optB86b-vdW gives cubic ZnCr2O4 (Fd-3m, No. 227) a spin moment of chromium of 2.33 μ_B.

vdW-DF3-opt2 predicts that rhombohedral Sc3CrO6 (R-3, No. 148) has a spin moment of chromium of 2.37 μ_B.

rVV10 gives Cr2GaC (P63/mmc) a spin moment of chromium of 0.60 μ_B.

revTPSS predicts that tetragonal Cr5Ge3 (I4/mcm, No. 140) has a spin moment of chromium of 1.81 μ_B.